Simulation summary

r2SCAN+rVV10 run on K2AgPbBr6 (space group P2_1/c) finished: states at Fermi level with spin-orbit coupling = 0.22 per eV per atom
r²SCAN run on PdAsS (space group Pmn2_1) finished: wavelength (dip in reflectance) = 630 nm, reflectance (dip in reflectance) = 40 %
r²SCAN run on LiNbRhIn (space group F-43m) finished: bulk modulus = 149 GPa
r²SCAN run on LaAl4Am3O12 (space group C2) finished: magnetisation = 0.33 T